First-principles data

Formula	Space group	Method	Result
PtCoW2	I4/mmm	r2SCAN meta-GGA	mean Bader charge on tungsten atoms 0.63 e; mean Bader charge on cobalt atoms -0.02 e; mean Bader charge on platinum atoms -1.23 e
SrMgZn2Ga2	P-3m1	r2SCAN meta-GGA	unscreened Drude plasma frequency ħω_p 4.96 eV; minimum Drude plasma frequency over polarization directions 4.60 eV; first (lowest) plasmon energy 12.32 eV; α_s (opaque sample) 40 %; visible light transmission (VLT) through a 10 nm film 15 %; spectral width of the hyperbolic regime 0.00 eV